compound	system	theory	remark	result
(101) face of alpha-cristobalite SiO₂ carrying 4.9 hydroxyls per square nanometre as single silanols	C atom (in C7H5O2Ru; bonded to O and Ru; one of 2 alike) of the adsorbed product of the step O-H* + RuCpEt(CO)2 → O-Ru(C5H5)(CO)2* + C2H6, at a coverage of 0.61/nm²	HSE06 ΔSCF on r2SCAN+rVV10 geometries	its lab check passed, but had no case like this; the product may have lower forms	EB(C 1s) (adsorbate-free surface E_vac = 0, calibrated to one experimental line) 294.01 eV
clean Ir(111) surface	C atom (bonded to H and 2 C, and to Ir of the surface; C-C 1.49 to 1.51 Å, C-surface Ir 2.08 Å; one of 2 alike) of intact adsorbed CoCp2, at a coverage of 0.98/nm²	PBEsol ΔSCF on r2SCAN+rVV10 geometries	its lab check passed, but had no case like this; partly dissociated, with a bond stretched by over 18%	EB(C 1s) (EF = 0, calibrated to one experimental line) 283.83 eV
clean α-Al₂O₃(0001) surface	C atom (in C5H7O2; bonded to 3 H and C; one of 2 alike) of reacted acetylacetone (enol) (split into C5H7O2 (on Al) and H (on O)), at a coverage of 0.73/nm²	HSE06 ΔSCF on r2SCAN+rVV10 geometries	other products may be lower	EB(C 1s) (adsorbate-free surface E_vac = 0, calibrated to one experimental line) 290.40 eV
non-crystalline HfO₂ carrying 6.7 OH per nm² of surface	C atom (bonded to H, 2 C and Zr; one of 5 alike) of intact adsorbed ZrCp(NMe2)3, at a coverage of 0.84/nm²	r2SCAN ΔSCF on r2SCAN+rVV10 geometries	its lab check passed, but had no case like this; one small patch, and a learned potential made the glass; a bond of the surface opens	EB(C 1s) (adsorbate-free surface E_vac = 0, calibrated to one experimental line) 289.33 eV